Computed values

| crystal | system | theory | calculated minimum direct band gap [eV] |
|---|---|---|---|
| SiS₂ (silicon disulfide) | free-standing 2D crystal | PBEsol+D3(BJ) | 1.973 |
| SiP (silicon phosphide) | free-standing 2D crystal, two layers, parallel, P over Si | HSEsol | 2.671 |